Calculated properties

Ge(100)-p(2×2) (clean, buckled dimers), surface Ge atom (bonded to 3 Ge, and to Se of the adsorbate; 0.4 Å below the adsorbate-free surface's top heavy atom) beside reacted H2Se (split into HSe (on Ge) and H (on Ge)), adsorbed at an areal density of 0.78/nm² | PBEsol ΔSCF on r2SCAN+rVV10 geometries (remark: its lab check passed, but had no case like this; a 3p hole stands in for the 3d one; other products may be lower) | Ge 3d5/2 binding energy (referenced to the vacuum level of the adsorbate-free surface, calibrated to one measured line) 33.80 eV | ΔBE(Ge 3d5/2) vs. the substrate peak -0.02 eV